DFT results

We ran HSE06 on the (010) surface of β-boron oxide (O termination above B, from the bulk band edges) and found that its valence band maximum below the vacuum level is 9.19 eV.